Sc-doped wurtzite GaN with Sc on 33.3% of cation sites, (0001) film, equibiaxial strain -2%, one SQS realization, cell contents Ga32Sc16N48 | r²SCAN (remark: the same calculation in r2SCAN+rVV10 missed its lab check) | εxx^∞ (x ⊥ c): 5.67 | high-frequency dielectric constant parallel to the c axis: 5.87
In-doped wurtzite AlN with In on 4.17% of cation sites, relaxed lattice parameters and positions (zero stress), one Al46In2N48 SQS, no configurational averaging | r²SCAN+rVV10 (remark: this method missed its lab check) | εxx^∞ (x ⊥ c): 4.29 | high-frequency dielectric constant parallel to the c axis: 4.48
wurtzite Al0.75Sc0.25N with Mg on 2.08% of the cation sites and Hf on 2.08% of the cation sites, stress-free, one quasi-random Al34Sc12HfMgN48 cell | HSE (remark: the same calculation in r2SCAN+rVV10 missed its lab check) | εxx^∞ (x ⊥ c): 4.65 | high-frequency dielectric constant parallel to the c axis: 4.85
wurtzite AlN with Be on 12.5% of the cation sites and Hf on 12.5% of the cation sites, stress-free, one quasi-random Al36Be6Hf6N48 cell | HSE (remark: the same calculation in r2SCAN+rVV10 missed its lab check) | εxx^∞ (x ⊥ c): 4.57 | high-frequency dielectric constant parallel to the c axis: 4.80